Compound, Space group, System, Method, Remark, E_vac − E_CBM [eV]
monoclinic Sn4TiS5Se5, Cm, "nanosheet, 2L", rVV10, doubtful, 5.86